VTe2 in P-3m1, Zr substituting for vanadium (Zr_V), 1 in 9
functional: HSE06
remark: doubtful: it includes the strain energy of another functional's geometry
substitution energy: -1.24 eV

AgBC4P3N in R3m
functional: r²SCAN
remark: doubtful: the cell and its end members may not have kept one structure
energy of mixing from AgBC4N4 and AgBC4P4 in the P-43m structure: -23.35 meV/atom

Mg2PdZn5 in I4/mmm
functional: HSE06
density of states within about 0.4 eV of the Fermi level: 0.268 states/eV per atom

Sn3S4Te2 in C2/m
functional: r²SCAN+D3(BJ)
formation energy: -0.40 eV/atom

HfZr3P4 in P3m1
functional: r²SCAN
density of states within about 0.4 eV of the Fermi level: 0.291 states/eV per atom

B8N3P4As in Pmm2
functional: MACE-MPA-0 (machine-learned potential)
bulk modulus: 196 GPa

Hf4TiN4 in I4/m
functional: PBEsol
volume: 12.2 Å³/atom

NbW2Mo in F-43m, (110) surface plane, 9.0 Å film
functional: r²SCAN
remark: doubtful
density of states within about 0.2 eV of the Fermi level: 0.638 states/eV per atom

Ag3AuIn4O8 in R-3m
functional: OFR2
remark: doubtful
hole mass (harmonic mean over directions): 0.793 m_e

AgMnTiS4 in Imma, Pt substituting for Ag (Pt_Ag), 1 in 4
functional: r²SCAN
remark: doubtful: it includes the strain energy of another functional's geometry
substitution energy: 0.67 eV

ZnInGa in C2/m, (001) surface plane, 6.0 Å film
functional: PET-OMAD-S (machine-learned potential)
surface energy: 0.72 J/m2

Y3MnAl3Si2 in P-62m
functional: r²SCAN
remark: not the ground state; doubtful: it includes the strain energy of another functional's geometry
formation energy: -0.66 eV/atom